Compound	Symmetry	System	Method	Ionization energy [eV]
Mo₂S₃Se	C2/m	2D form, 2L	LDA	4.95